Calculated properties

When Pb3C2Ge (space group P3m1) is calculated with r²SCAN (remark: doubtful: the k-mesh, or the interpolation on it, may be too coarse), the density of states within about 0.2 eV of the Fermi level is 0.206 states/eV per atom.